Simulation summary

wolframite-type ScNbO4 (space group P2/c) | DFT (r2SCAN) | net magnetic moment: 0.00 μB per atom
Ga₂TeSe₂ (space group #109) | r²SCAN+rVV10 | net magnetic moment: 0.00 μB per atom
alpha-MnSO₄ | r²SCAN+U | net magnetic moment: 0.00 μB per atom
orthorhombic SmAlO₃ | PBE0 (remark: 4f moments left out) | net magnetic moment: 0.00 μB per atom
Tb₃MgCd₂ (space group #65) | DFT (r2SCAN) (remark: 4f moments left out) | net magnetic moment: 0.00 μB per atom
Zn3Zr2O7 (space group Cmc21) | r²SCAN+rVV10 | net magnetic moment: 0.00 μB per atom
Ba₄SrO₅ (space group #166) | DFT (r2SCAN) | net magnetic moment: 0.00 μB per atom
Mg₃Ir₂P₂ (space group #71) | DFT (r2SCAN) | net magnetic moment: 0.00 μB per atom
ZrMoO₅ (space group #15) | r²SCANh | net magnetic moment: 0.00 μB per atom
NaPTeO₅ (space group #2) | DFT (r2SCAN) | net magnetic moment: 0.00 μB per atom
Ba₂ZnO₃ (space group #15) | r²SCANh | net magnetic moment: 0.00 μB per atom
Ba9Nb2O(CN2)N8 (space group P-1) | r²SCAN+rVV10 | net magnetic moment: 0.00 μB per atom
Na2TeO3 (space group P21/c) | DFT (r2SCAN) | net magnetic moment: 0.00 μB per atom
Sc₂CuAl₃ (space group #166) | DFT-PBEsol | net magnetic moment: 0.00 μB per atom
CaMgGeO4 (space group Pnma) | hybrid DFT (HSE06) | net magnetic moment: 0.00 μB per atom
Ta₃W₅ (space group #166) | DFT (r2SCAN) | net magnetic moment: 0.00 μB per atom
FeZn₃ (space group #221) | DFT (r2SCAN) | net magnetic moment: 0.56 μB per atom
In₂AlN₃ (space group #36) | HSEsol | net magnetic moment: 0.00 μB per atom
MgTaN₂ (space group #141) | DFT (r2SCAN) | net magnetic moment: 0.00 μB per atom
W₄Mo₃ (space group #139) | DFT (r2SCAN) | net magnetic moment: 0.00 μB per atom
TaV₄Sb₄ (space group #87) | r²SCAN+rVV10 | net magnetic moment: 0.00 μB per atom
μ-phase Ta₇Fe₆ | r²SCAN+rVV10 | net magnetic moment: 0.00 μB per atom
Cu₂MnAlSe₄ (space group #82) | DFT (r2SCAN) | net magnetic moment: 0.50 μB per atom
Y₆C₂N (space group #12) | DFT (r2SCAN) | net magnetic moment: 0.10 μB per atom
Sc₁₂Ni₅Al (space group #71) | DFT (r2SCAN) | net magnetic moment: 0.00 μB per atom
Ag₂S₃ (space group #15) | hybrid DFT (HSE06) | net magnetic moment: 0.00 μB per atom
BaCu₂Ga (space group #166) | DFT (r2SCAN) | net magnetic moment: 0.00 μB per atom
HgZnGe₂As₄ (space group #82) | HSE06+D3 | net magnetic moment: 0.00 μB per atom
Bi₂OSe₂ (space group #129) | r²SCAN+rVV10 | net magnetic moment: 0.00 μB per atom
As₈S₃ (space group #166) | r²SCAN+rVV10 | net magnetic moment: 0.00 μB per atom
LiLaCl₄ (space group #88) | r²SCAN+rVV10 | net magnetic moment: 0.00 μB per atom
L12 LuGa₃ | DFT (r2SCAN) | net magnetic moment: 0.00 μB per atom